DFT results

When Sb substituting for Mg (5-fold site) in Mg3BN3 [P4/mmm] (1 in 24) is calculated with DFT-HSE06 (remark: doubtful: the moment doesn't fit the electron count, so bands are partly filled on this k-mesh), the calculated widest band gap in the vicinity of the Fermi level is 1.317 eV, the calculated highest occupied to lowest unoccupied eigenvalue gap is 0.000 eV, the net μ_spin per cell is 0.517 μB and the largest atomic spin magnetic moment is 0.057 μB.
We ran DFT-HSE06 on triclinic Bi3Sb5O14 [P1] and found that its median photon energy of the optical transitions is 7.296 eV.